compound, symmetry, case, method, result
Al3RhTa2, "P6_3/mmc, no. 194", -, HSE06, density of states within about 0.4 eV of the Fermi energy 0.457 states/eV per atom
InSnI3, C2/m, "(110) surface, 8.6 Å film", r2SCAN, theoretical minimum vertical band gap 2.313 eV
Nb2Si, "I4/mcm, no. 140", "(101) facet, t_film = 5.9 Å", PET-OMat-S (machine-learned potential), specific surface energy 2.3 J/m2
Co5BSi2, I4/mcm, "(101) surface, 5.8 Å film", r2SCAN, average nearest-neighbor distance 2.129 Å; height difference between the highest and lowest nuclei in the film 4.778 Å; minimum nearest-neighbour distance 1.936 Å